Calculated properties

Within a mean-field microkinetic model on r2SCAN+rVV10//rev-vdW-DF2 (worse than guessing on published processes), Cp2WH2/HCHO thermal ALD of W on W(110) (doses: 10 Pa for 2 s then 100 Pa for 10 s, with 5 s purges) (remark: this model missed its lab check; the precursor already loosens a ligand as it lands; the model has no sink for the precursor's carbon, so any that stays limits growth; saturation is unsure, as dense layers rebuild the surface; no growth of W, with solid C favoured; that may be false, as this functional puts deposition too far uphill) is found to have a net W loading per cycle at T = 100 °C of 0.00 atoms/nm², a net W loading per cycle at T = 200 °C of 0.00 atoms/nm², a net W loading per cycle at T = 300 °C of 0.00 atoms/nm² and a net W loading per cycle at T = 400 °C of 0.00 atoms/nm².